First-principles data

| compound | space group | theory | result |
|---|---|---|---|
| In3IrSr | Imma, No. 74 | DFT-r2SCAN | (ρλ)_max (worst transport axis) 55.0 ×10⁻¹⁶ Ω m² |
| Co2Fe | C2/m, No. 12 | DFT-r2SCAN | iron electric field gradient (Vzz) 0.97 ×10²¹ V/m²; quadrupole asymmetry parameter for iron 0.66 |
| La2CP | P1, No. 1 | DFT-r2SCAN | enthalpy of formation -1.05 eV per atom |
| Cu2Cl3 | Cc, No. 9 | r2SCAN+U | average volume per atom 21.8 Å³ per atom |
| InZnHf4N2 | P-6m2, No. 187 | DFT-r2SCAN | average volume per atom 16.1 Å³ per atom |
| KAg2SbS4 | I-42m | r2SCAN + SOC | Eg (r2SCAN+SOC) 0.62 eV |
| Ta2CrSe2S4 | R3m, No. 160 | r2SCAN+rVV10 | chromium electric field gradient (Vzz) -4.43 ×10²¹ V/m²; quadrupole asymmetry parameter for chromium 0.71; unsigned quadrupole coupling constant (QCC) of Cr 16.1 MHz; frequency of the uppermost Cr NQR line 8.68 MHz |
| AcCe2K3Se6 | C2/m, No. 12 | r2SCAN+rVV10 shifted to the HSE06 gap | long-wavelength index of refraction 2.04; ε_inf 4.16; refractive index at 589 nm 2.10; birefringence in the long-wavelength limit 0.096; optical birefringence at 589 nm 0.111; V-number 25 |
| AgLaSrS3 | C2/m, No. 12 | r2SCAN+rVV10 | average volume per atom 24.8 Å³ per atom |
| C6H12MnN8O4 | P-1, No. 2 | r2SCAN+rVV10 | total magnetic moment per atom 0.00 μ_B/atom |
| Cs2MnAuCl6 | I4/mmm | r2SCAN+U+rVV10 | magnetic moment at the Mn site 4.24 μB; magnetic moment at the Au site -0.36 μB |
| ZnRu2La2 | Immm, No. 71 | DFT-r2SCAN | minimum ruthenium–zinc bond distance d_min 2.61 Å; minimum lanthanum–ruthenium bond distance d_min 2.92 Å |
| C18H18O6Zn | C2, No. 5 | DFT-HSE06 | calculated smallest direct band-gap energy Eg,dir 3.88 eV; calculated band gap with SOC 3.64 eV |
| AmNaP2S6 | P-1, No. 2 | DFT-r2SCAN | volume magnetization μ0M 0.30 T |
| SnAl2Ag8 | C2/m, No. 12 | DFT-r2SCAN | Ag 4d orbital occupancy per atom 9.8; Ag 4d-band center vs. EF (occupied states) -5.31 eV; Al 3p orbital occupancy per atom 2.6; Al 3p-band center vs. EF (occupied states) -3.66 eV; Sn 5s orbital occupancy per atom 1.6; Sn 5s-band center vs. EF (occupied states) -7.57 eV |
| TmNaS2 | R-3m, No. 166 | DFT-r2SCAN | enthalpy of formation -2.16 eV per atom |